DFT results

We ran DFT (PBEsol) on Hf2Zr3TiN6 in Cm and found that its enthalpy of formation is -1.9 eV atom⁻¹.
We ran PET-OMat-S (machine-learned potential) on a two-dimensional crystal of Ge₂SSe (remark: doubtful: it relaxed to a cell whose proportions differ from the given one's by over 8%) and found that its enthalpy of formation is -0.2 eV atom⁻¹.
When the lead zirconium hafnium oxide Pb₂ZrHfO₆ in No. 25 is calculated with DFT (PBE), the enthalpy of formation is -2.5 eV atom⁻¹.
We ran PBE+D3 on Ga4TeSe2S in P3m1 (remark: doubtful: it includes the strain energy of another functional's geometry) and found that its enthalpy of formation is -0.5 eV atom⁻¹.
When YbZnS2 in R-3m is calculated with DFT (PBE), the enthalpy of formation is -1.3 eV atom⁻¹.
When the strontium silver gallium oxide Sr₂AgGaO₄ in No. 123 is calculated with MACE-MPA-0 (machine-learned potential), the enthalpy of formation is -2.1 eV atom⁻¹.
We ran DFT (PBE) on GeYSb₃Te₇ in No. 156 (remark: doubtful: it includes the strain energy of another functional's geometry) and found that its enthalpy of formation is -0.4 eV atom⁻¹.
We ran DFT (PBEsol) on HfTa2TiSi4 in Pmmm and found that its enthalpy of formation is -0.4 eV atom⁻¹.